Computed values

Crystal, Case, Functional, Remark, Fermi level above the amorphous InGa3Zn2O8 VBM at which charge states +4 and +3 have equal formation energy [eV]
carbon substituting for oxygen together with added hydrogen near the amorphous HfO2/amorphous InGa3Zn2O8 interface, 1.9 Å into the a-InGa3Zn2O8 from interface 1, HSE06 hybrid DFT, one site in one model; a metastable level; the glass itself may hold the carrier; the passivant doesn't stay bonded at the defect; includes a wider rearrangement of the stack; a lower state of another sort isn't counted; its depth differs with its charge; this method missed its lab check, 2.05